Computed values

Br4 Rb2 S1 (I4/mmm), +1.5% shear, axes [100] and [001]
functional: HSE06 hybrid DFT
remark: doubtful: two programs disagree under PBEsol
reciprocal of the direction-averaged inverse hole effective mass: 6.952 m₀

Y2Si2O7 (P21/m), +2% biaxial strain in the (001) plane, other dimensions held
functional: DFT (PBEsol)
remark: doubtful
reciprocal of the direction-averaged inverse hole effective mass: 4.917 m₀

alpha-Bi2O3 (P21/c), +1% [100] uniaxial strain
functional: r2SCAN meta-GGA
reciprocal of the direction-averaged inverse hole effective mass: 1.177 m₀
strain energy: 0.307 meV per atom
σ_uniaxial (tensile > 0): 0.637 GPa

Al2 Ga3 N2 P3 (Cm)
functional: TASK
reciprocal of the direction-averaged inverse hole effective mass: 0.420 m₀

Al1 F6 La1 (Fm-3m)
functional: r2SCAN meta-GGA
remark: doubtful
reciprocal of the direction-averaged inverse hole effective mass: 5.808 m₀

Ge1 Hg1 O6 Te1 (P312)
functional: DFT (PBEsol)
reciprocal of the direction-averaged inverse hole effective mass: 0.927 m₀
VRH shear modulus G: 36.72 GPa
Hill-averaged Young's modulus: 100.4 GPa
stiffness matrix element C11: 265.4 GPa
stiffness matrix element C12: 140.2 GPa
stiffness matrix element C13: 73.12 GPa

ordered Ge1.5Si1.5N4 (R3), +3% [0001] uniaxial strain
functional: GLLB-SC
remark: doubtful
reciprocal of the direction-averaged inverse hole effective mass: 1.427 m₀

In2 O5 Pb2 (Immm)
functional: SOGGA
remark: doubtful
reciprocal of the direction-averaged inverse hole effective mass: 1.958 m₀

Ca2 H2 O3 (P-3m1), uniaxial [11-20] strain of +1.6%, laterally clamped
functional: r²SCAN+rVV10
remark: doubtful
reciprocal of the direction-averaged inverse hole effective mass: 1.557 m₀

Zr3GeO8 (I-42m)
functional: DFT (PBEsol)
reciprocal of the direction-averaged inverse hole effective mass: 1.886 m₀

As3 B7 Sb4 (R3)
functional: GLLB-SC
reciprocal of the direction-averaged inverse hole effective mass: 0.226 m₀

ordered Sr0.75Ca0.25MgO2 (Pm)
functional: DFT (PBEsol)
reciprocal of the direction-averaged inverse hole effective mass: 1.122 m₀

Zr2Pt2GaBi (I-42d), +2% biaxial strain in the (110) plane
functional: DFT (PBEsol)
reciprocal of the direction-averaged inverse hole effective mass: 0.418 m₀
strain energy: 11.27 meV per atom
mean in-plane stress σ∥ (positive = tensile): 4.160 GPa

C10H6Se2 (P-1)
functional: rVV10
reciprocal of the direction-averaged inverse hole effective mass: 1.926 m₀

Pb2Mg3S4Se (R3m)
functional: DFT-LDA
remark: doubtful
reciprocal of the direction-averaged inverse hole effective mass: 2.130 m₀

Ge1 S2 (I-42d), -1% biaxial strain parallel to (100)
functional: r2SCAN meta-GGA
reciprocal of the direction-averaged inverse hole effective mass: 0.653 m₀
strain energy: 0.986 meV per atom
mean in-plane stress σ∥ (positive = tensile): -0.672 GPa

ordered Mg0.25Zn0.75S0.75Te0.25 (P3m1)
functional: DFT-LDA
reciprocal of the direction-averaged inverse hole effective mass: 0.296 m₀

Ba1 Br6 La1 Na1 (P3), (0001)-plane biaxial strain: +1%, cell clamped out of plane
functional: DFT (PBEsol)
remark: doubtful
reciprocal of the direction-averaged inverse hole effective mass: 0.847 m₀

AgAlSiS4 (I-4)
functional: PBEsol+D3(BJ)
reciprocal of the direction-averaged inverse hole effective mass: 1.452 m₀

Ag3 K2 Li1 O8 V2 (P-4), -1% biaxial strain parallel to (001)
functional: DFT (PBEsol)
remark: doubtful
reciprocal of the direction-averaged inverse hole effective mass: 1.738 m₀

K3GaP2 (C2/c)
functional: SCAN
remark: doubtful
reciprocal of the direction-averaged inverse hole effective mass: 2.168 m₀

La1 O12 Sb2 Sn2 Y1 (P31m)
functional: r2SCAN meta-GGA
reciprocal of the direction-averaged inverse hole effective mass: 2.913 m₀

CuPt-ordered Ga2PAs (R3m), at 1.5 GPa
functional: DFT (PBEsol)
reciprocal of the direction-averaged inverse hole effective mass: 0.150 m₀

Ba2GaO3Br (P4/nmm), at 9 GPa
functional: r2SCAN meta-GGA
reciprocal of the direction-averaged inverse hole effective mass: 2.115 m₀